Within transition-state theory on HSE06-D3(BJ)//r2SCAN+rVV10 (no better than guessing on published processes), the initial uptake of AsH3 with no inhibitor on bare Si(100), with buckled dimers (p(2×2)) versus methylated amorphous SiO2 (a model of SiOCH), with 2.8 Si-CH3 and 1.4 OH per nm² (precursor pressure of 10 Pa) (remark: r2SCAN+rVV10 missed its lab check on sticking probabilities; first steps on ideal surfaces, not a film's selectivity; one patch of a glass that a learned potential made; the slab may have a lower form; this approach missed its lab check on selectivity) is found to have a log10 of the uptake rate on bare Si over that on SiOCH (400 °C) of 20.5 and a log10 of the uptake rate on bare Si over that on SiOCH (500 °C) of 17.5.